DFT results

We ran r²SCAN on a (110) slab of MnCo4 in I4/m (11.6 Å thin film) and found that its workfunction is 4.52 eV.

We ran DD-RSH-CAM on Cs2Na4CuAgO4 in Cmmm and found that its calculated band gap is 4.67 eV.

We ran LDA on a (100) slab of La3Cu2Sn2 in Immm (4.4 Å thin film) and found that its DOS within ~0.2 eV of EF is 1.000 states/eV per atom and its highest spin magnetic moment among all atomic sites is 0.000 μ_B.

We ran HISS on a (101) slab of Rb2TiCl4Br2 in I4/mmm (11.7 Å thin film) and found that its calculated minimum direct band gap is 3.778 eV.

We ran LDA on a (110) slab of Cr3Si4 in I4/mmm (4.3 Å thin film) and found that its DOS within ~0.2 eV of EF is 0.989 states/eV per atom and its highest spin magnetic moment among all atomic sites is 0.000 μ_B.

When Zn-site Mg (Mg_{Zn}) (next to 4 Se) in HgZn3Se2Te2 in P3m1 (on 1 of 12 sublattice sites) is calculated with r²SCAN, the lattice parameter a is 4.249 Å, the c lattice constant is 14.05 Å, the doped-site bond distance d_avg, averaged over the 4 nearest neighbours is 2.611 Å and the volumetric strain based on volume per atom is 0.907 %.

We ran r2SCAN+SOC on a (101) slab of Ca2LaAu2 in P4/mbm (7.6 Å thin film) and found that its workfunction is 2.89 eV.

When a (001) slab of ScAu8Ga2 in C2/m (19.4 Å thin film) is calculated with r²SCAN, the DOS within ~0.2 eV of EF is 0.272 states/eV per atom.

When Si-site Al (Al_{Si}) (site 2 of 4) in Ge3Si2 in Imm2 (on 1 of 20 sublattice sites) is calculated with HSE06, the calculated highest occupied to lowest unoccupied eigenvalue gap is 0.000 eV.

We ran WC on Ir4RhAl5 in P4/mmm and found that its DOS within ~0.2 eV of EF is 0.246 states/eV per atom.

When a neutral Ge interstitial (Ge_{i}) in Ge2Si3 in I-4m2 (50-atom supercell, Si-rich conditions) is calculated with LDA (remark: doubtful: it includes the strain energy of another functional's geometry), the formation energy E_f is 3.36 eV.

We ran HSE06 on the neutral F vacancy (V_{F}) in NaNiSO4F in C2/c (32-site supercell, all Δμ = 0 relative to the elemental phases) (remark: not the ground state; doubtful: it includes the strain energy of another functional's geometry) and found that its formation energy E_f is 5.05 eV.

When the (110) surface of Hf2Ti3CN4 in I4mm (4.4 Å film) is calculated with HSEsol (remark: doubtful), the DOS within ~0.2 eV of EF is 0.295 states/eV per atom.

When a (10-10) slab of NaAcPo2 in R-3m (8.3 Å thin film) is calculated with PBEsol, the γ_surf is 0.63 J m-2.

When CaNiO3 in I4/mcm is calculated with PBEsol (remark: doubtful), the softest optical mode frequency at q = 0 (negative if unstable) is -73.09 cm⁻¹.

When the neutral N vacancy (V_{N}) (next to 4 In) in In4Al2N5As in Cm (supercell size: 36 atoms) is calculated with HSE06, the DOS within ~0.4 eV of EF is 0.131 states/eV per atom.

We ran HSE06 on As-site Sn (Sn_{As}) (site 2 of 3) in Ga5Al2PAs6 in I-4m2 (on 1 of 12 sublattice sites) (remark: doubtful: the cell isn't fully relaxed) and found that its calculated largest spacing between adjacent energy levels near the Fermi level is 0.897 eV and its calculated highest occupied to lowest unoccupied eigenvalue gap is 0.000 eV.

We ran PBEsol on a (001) slab of Y2NiSi2 (thickness ≈ 9 Å, indices referred to the ordered cell, La substituted for the outermost Y) and found that its calculated band gap is 0.00 eV.

We ran PBEsol on the neutral Ge vacancy (V_{Ge}) (site 4 of 4) in Ge3C2 in I-4m2 (50-atom supercell, Ge-rich conditions) and found that its formation energy E_f is -4.89 eV.

We ran PBEsol on a (110) slab of V5Cr3 (thickness ≈ 8 Å, Mo substituted for the outermost Cr) (remark: doubtful) and found that its DOS within ~0.2 eV of EF is 0.831 states/eV per atom.

When a (100) slab of Ba2ZnBi2 in Cmc21 (9.7 Å thin film) is calculated with HSE06, the calculated band gap is 0.76 eV.

We ran PET-MAD-S 1.6 (machine-learned potential) on SrS3 in P-421m and found that its G_VRH is 23.04 GPa, its VRH Young's modulus is 58.65 GPa, its elastic stiffness c11 is 70.06 GPa, its elastic stiffness c12 is 48.64 GPa, its elastic stiffness c13 is 20.39 GPa and its elastic stiffness c33 is 72.04 GPa.

We ran PBEsol+DMFT on a neutral H interstitial (H_{i}) in VNbMo2O10 in P4mm (supercell size: 28 atoms) and found that its largest screened d-shell local moment in the paramagnetic phase is 0.788 μ_B and its maximum equal-time d-shell moment is 1.602 μ_B.

When Sr substituting for Ta in M-YTaO4 in C2/c (1 in 4) is calculated with mBJ, the net spin magnetic moment per cell is 1 μ_B and the highest spin magnetic moment among all atomic sites is 0.701 μ_B.